DFT results

| formula | case | method | HOMO level, with the atom-side vacuum level as zero [eV] | E_LUMO − E_vac (atom side) [eV] |
|---|---|---|---|---|
| Ni on free-standing pristine 1L h-BN under +4% biaxial strain (tensile) | as-landed position, N_sheet = 72 with PBC | HSE06+rVV10 on r²SCAN+rVV10 geometries | -4.79 | -2.27 |
| single Pd adatom on a free-standing h-BN monolayer containing a single N vacancy | adsorbed from above, 71-atom sheet supercell | HSE06+rVV10 on r²SCAN+rVV10 geometries | -3.60 | -2.27 |